r2SCAN+SOC run on Ge2 Pt2 Zn3 (#194), In atom occupying a Zn lattice site (9-fold site), substitution level 1/18 finished: ΔE_sub = 0.88 eV
DFT-r2SCAN run on Ta1 W7 (#200), Hf atom occupying a Ta lattice site, substitution level 1/8 finished: ΔE_sub = 0.81 eV
DFT-PBEsol run on Be1 Cd3 O4 (#31), Bi atom occupying a Cd lattice site (site 2 of 2), substitution level 1/12 finished: ΔE_sub = 0.56 eV
DFT-r2SCAN run on Ag2 Si1 Te4 Zn1 (#121), Ge atom occupying a Si lattice site, substitution level 1/5 finished: theoretical largest energy gap near the Fermi level = 0.314 eV, theoretical electronic gap between occupied and empty levels = 0.314 eV
MACE-MPA-0+D3(BJ) (machine-learned potential) run on Ga1 In7 Se5 Te3 (#156), neutral Se vacancy (site 2 of 5), 48-atom supercell, elemental reference states finished: formation enthalpy = 2.48 eV
PET-MAD-S 1.6 (machine-learned potential) run on In4Ga2AlAs7 (R3m), neutral In vacancy (site 3 of 4), 56-atom cell, from the pure elements finished: formation enthalpy = 3.40 eV
r2SCAN+D3(BJ)-ATM+SOC run on Ag1 Al1 Hf1 Pd1 (#216), (110) surface, 13.6 Å thick film finished: electronic density of states near the Fermi level (within about 0.2 eV) = 0.517 states/eV per atom
DFT-r2SCAN run on Sc2Cd (Fmmm) finished: mean atomic volume = 23.0 Å3/atom
PET-MAD-S 1.6 (machine-learned potential) run on AgCu2Al (P4mm), neutral Ag vacancy, 32-atom cell, from the pure elements finished: formation enthalpy = 0.92 eV
DFT-r2SCAN run on Cd2 Hg2 Te7 Zn3 (#8) finished: lattice parameter a = 7.796 Å, lattice parameter b = 4.501 Å, c-axis lattice parameter = 25.98 Å
MS-B86bl run on F4 Mg1 O4 V3 (#6), neutral vanadium vacancy (next to 6 O), calculated in a cell of 24 atoms finished: theoretical largest energy gap near the Fermi level = 1.341 eV, theoretical electronic gap between occupied and empty levels = 0.000 eV
DFT-PBEsol run on Ga1 Ir2 Si1 Sr2 (#99), Cu atom occupying a Si lattice site, substitution level 1/4 finished: electronic density of states near the Fermi level (within about 0.4 eV) = 0.436 states/eV per atom
DFT-HSE06 run on Ag2Cu3Al8 (Cmmm), In substituting for Ag, 1 in 4 finished: ΔE_sub = 1.18 eV
PBEsol+D3 run on Al2 In2 S3 Se1, freestanding sheet finished: hole effective mass (harmonic mean over directions) = 6.914 mₑ
SOGGA run on YPt2Pd (P4/mmm), Al substituting for Pt, 1 in 16 finished: electronic density of states near the Fermi level (within about 0.4 eV) = 0.503 states/eV per atom
DFT-PBEsol run on Mg2 Rh1 Zr1 (#99), neutral Mg vacancy (12-fold site), 32-atom supercell, elemental reference states finished: formation enthalpy = 1.44 eV
PET-OMat-S (machine-learned potential) run on As1 Cu1 Mg1 (#156), (11-20) surface, 8.2 Å thick film finished: surface energy = 0.53 J/m²
DFT-r2SCAN run on chalcopyrite MgSiAs2, Mn atom occupying a Si lattice site, substitution level 1/8 finished: net μ_spin per cell = 3 μ_B, highest spin magnetic moment among all atomic sites = 3.612 μ_B
DFT-HSE06 run on Cd3 Mg2 Te6 Zn1 (#8), neutral Zn-on-Mg antisite defect (site 2 of 2), calculated in a cell of 36 atoms finished: theoretical largest energy gap near the Fermi level = 1.965 eV, theoretical electronic gap between occupied and empty levels = 1.965 eV
SevenNet-0 (machine-learned potential) run on Fe1 Sn3 Sr1 (#42) finished: mean atomic volume = 25.6 Å3/atom
DFT (LDA) run on C5 Nb1 Si4 (#156), neutral Si vacancy (site 4 of 4), calculated in a cell of 70 atoms finished: electronic density of states near the Fermi level (within about 0.4 eV) = 0.302 states/eV per atom
DFT-PBEsol run on Ge1 P2 Zr4 (#11), neutral Zr vacancy (next to 2 Ge and 2 P), calculated in a cell of 28 atoms finished: electronic density of states near the Fermi level (within about 0.4 eV) = 0.547 states/eV per atom
r2SCAN+D4 run on Hg1 Se1 (#62), neutral native Hg interstitial, 32-site supercell, μ_Hg at the Hg-rich limit (remark: doubtful: it includes the strain energy of another functional's geometry) finished: formation enthalpy = 1.37 eV
MS-B86bl run on Au1 Fe2 Rh1 (#139), (100) surface, 5.7 Å thick film finished: electronic density of states near the Fermi level (within about 0.2 eV) = 0.794 states/eV per atom, spin polarization near E_F = -59.78 %, highest spin magnetic moment among all atomic sites = 3.226 μ_B
DFT-r2SCAN run on Cs3 H5 Mn1 (#140), neutral native H interstitial, calculated in a cell of 36 atoms finished: theoretical largest energy gap near the Fermi level = 2.235 eV, theoretical electronic gap between occupied and empty levels = 2.235 eV
HSEsol run on As1 Bi1 Se1 (#62), Sn atom occupying an As lattice site, substitution level 1/8 finished: electronic density of states near the Fermi level (within about 0.4 eV) = 0.146 states/eV per atom
DFT-r2SCAN run on Al4 Co2 Ni1 Ru1 (#5), Cu atom occupying a Ni lattice site, substitution level 1/4 finished: electronic density of states near the Fermi level (within about 0.4 eV) = 0.303 states/eV per atom
rVV10 run on F6 In1 Sc1 Sn1 (#143), freestanding sheet, 2 monolayers (remark: doubtful) finished: valence band maximum below the vacuum level = 7.69 eV
DFT-r2SCAN run on Cu2 S1 Sn1 Te2 (#9) finished: mixing energy relative to Cu2SnS3 and Cu2SnTe3 in the Cc structure = 19.79 meV/atom
DFT-HSE06 run on MgPtGa3 (I4mm) finished: electronic density of states near the Fermi level (within about 0.4 eV) = 0.285 states/eV per atom
HSEsol run on Cr1 Rh2, (010)-cut slab, film thickness ca. 14 Å, Miller–Bravais indices {10-10} in the hexagonal parent, Ir substitution at the outermost Rh positions finished: theoretical E_gap = 0.00 eV
TM run on Ir3 Pt1 Si4 Y2 (#21) finished: electronic density of states near the Fermi level (within about 0.4 eV) = 0.460 states/eV per atom